DFT results

Q: What does DFT-r2SCAN give for NbIrGa₅ (space group P4/mmm, tetragonal) (at 10 GPa)?
A: The relative volume variation is -6.075 %.

Task: estimate the DFT (LDA) result for CuCo₅ (space group Cmmm, orthorhombic) (+1.5% (100) biaxial strain).
Answer: magnetic moment 1.31 μB/atom

Task: estimate the PET-OMat-S+D3(BJ) (machine-learned potential) result for InAgSe₂ (space group P4̄2₁m, tetragonal).
Answer: bulk modulus K 52 GPa
Experimentally, InAgSe2 (chalcopyrite, I-42d) has a bulk modulus of 42 GPa.

Q: What does DFT (LDA) give for Ni₂AgPb (space group I4/mmm, tetragonal) (remark: doubtful: it includes the strain energy of another functional's geometry)?
A: The formation energy is 0.16 eV atom⁻¹.

Q: What does DFT-HSE06 give for Ni₃Au (space group I4/mmm, tetragonal) (remark: doubtful: the run may have ended in a false, metastable or unconverged electronic or spin state)?
A: The DOS within ~0.2 eV of EF is 0.373 states/eV per atom, the spin polarisation of the electronic states near the Fermi level is -43.65 % and the maximum local spin moment is 1.028 Bohr magnetons.

Q: What does DFT-PBEsol give for Sr₂Fe₃O₅ (space group Cmmm, orthorhombic) (non-spin-polarized)?
A: The volume is 12.6 A^3/atom.

Q: What does DFT-PBEsol give for Ag2SiSe3 (space group Cc) (at 6 GPa)?
A: The density ρ is 6.586 g/cm3, the nearest-neighbor distance averaged over all atoms is 2.343 Å, the shortest Se–neighbor distance in the first coordination shell is 2.218 Å, the longest Se–neighbour distance in the first coordination sphere is 3.325 Å and the relative volume variation is -15.31 %.

Q: What does DFT-PBEsol give for MnCo₇ (space group Fm3̄m, cubic) (-1% (001) biaxial strain)?
A: The volume is 10.3 A^3/atom.

Q: What does DFT-PBEsol give for Ga₄BP₅ (space group I4̄m2, tetragonal)?
A: The transverse sound velocity vt of the polycrystalline aggregate is 3.870 km/s and the Debye temperature derived from elastic moduli is 485.7 K.

Task: estimate the optB88-vdW result for Si₂H₄O₂SSe (space group Pc, monoclinic) (at 1 GPa).
Answer: directionally averaged hole effective mass (harmonic mean) 2.855 m0

Q: What does DFT-HSE06 give for TiVO₄ (space group C2/m, monoclinic)?
A: The calculated bandgap energy is 2.69 eV.

Task: estimate the DFT-HSE06 result for SrMnCl₄ (space group P2/m, monoclinic) (at the lattice parameters of CaMnCl₄).
Answer: maximum local spin moment 4.571 Bohr magnetons